Computed values

Calculations on Sr4MgO5 (I4/mmm) with HSE06+BSE yield a lowest direct exciton binding energy of 0.551 eV, a lowest bright exciton energy of 4.100 eV and a real part of the complex refractive index at 589 nm with excitonic effects of 1.937. Calculations on calcium oxide (-1.6% uniaxial strain along [110]) with HSE06+BSE yield a lowest direct exciton binding energy of 0.470 eV, a lowest bright exciton energy of 5.157 eV and a real part of the complex refractive index at 589 nm with excitonic effects of 2.018. As measured, unstrained CaO (cubic, Fm-3m) has a refractive index of 1.837 (293 K). With HSE06+BSE, we obtain for Si3GeO8 (P-4) a lowest direct exciton binding energy of 1.782 eV, a lowest bright exciton energy of 5.413 eV and a real part of the complex refractive index at 589 nm with excitonic effects of 1.588. Calculations on NBrCl (P-1) (+1.6% biaxial strain in the (100) plane) with G0W0+BSE yield a lowest direct exciton binding energy of 1.866 eV, a lowest bright exciton energy of 4.213 eV and a real part of the complex refractive index at 589 nm with excitonic effects of 1.920.